formula  system  functional  remark  isotropic hyperfine constant a_iso of rhodium-103 [MHz]  anisotropic ¹⁰³Rh hyperfine constant b (A∥ = a + 2b) [MHz]
4H-SiC  substitutional Rh impurity at the Si site (Rh_Si), 4H polytype, charge -1, spin 1, on the hexagonal site of Si, about Cs symmetry, nucleus: Rh with 4 C at 2.01 to 2.08 Å, part of the defect and with the most spin  PBEsol on HSE06 geometries  transition-metal guests' couplings missed their lab check; the ground state is unsure; the orbital term is left out, and may be large  7.70  8.58
B4 ZnO  substitutional Rh impurity at the Zn site (Rh_Zn), charge +2, spin 1/2, about Cs symmetry, nucleus: Rh with 5 O at 1.89 to 2.05 Å, part of the defect and with the most spin  PBEsol on HSE06 geometries  transition-metal guests' couplings missed their lab check; the orbital term is left out, and may be large  26.2  22.4